With r²SCAN, we obtain for SnGaIn2Ag (space group P4/nmm) a n(Sn 5p) per atom summed over filled states of 2.3 and a barycentre of the filled part of the Sn 5p band referenced to the Fermi energy of -3.36 eV. Calculations on PdNi8V2 (space group P-1) with r²SCAN yield a n(V 3d) per atom summed over filled states of 3.9, a barycentre of the filled part of the V 3d band referenced to the Fermi energy of -2.55 eV, a n(Ni 3d) per atom summed over filled states of 8.8, a barycentre of the filled part of the Ni 3d band referenced to the Fermi energy of -2.06 eV, a n(Pd 4d) per atom summed over filled states of 9.3 and a barycentre of the filled part of the Pd 4d band referenced to the Fermi energy of -3.92 eV.